compound, symmetry, system, method, work function [eV]
Cu1 Ni1 Si2 Zr1, No. 119, "(100) face, 5.6 Å thick", r2SCAN meta-GGA, 4.60
Hf1 N2 Y1, No. 166, "(11-20) face, 9.8 Å thick", MVS, 2.80